AgCd2InS4 (Pmn2_1)
functional: r2SCAN meta-GGA
enthalpy of formation: -0.69 eV per atom

Fe7Re2 (P-3m1)
functional: r2SCAN meta-GGA
enthalpy of formation: 0.02 eV per atom

Ca2IrO6Zn (P2_1/c)
functional: r2SCAN meta-GGA
enthalpy of formation: -2.02 eV per atom

CoIn2 (Fddd)
functional: DFT (PBEsol)
enthalpy of formation: -0.02 eV per atom

CaCsP (P4/nmm)
functional: r2SCAN meta-GGA
enthalpy of formation: -0.99 eV per atom

CaGa2P2 (P6_3/mmc)
functional: HSE06 hybrid DFT
enthalpy of formation: -0.77 eV per atom

Ca2GeO4 (Pnma)
functional: HSE06 hybrid DFT
enthalpy of formation: -2.65 eV per atom

GaNbSi (Cmcm)
functional: r2SCAN meta-GGA
enthalpy of formation: -0.48 eV per atom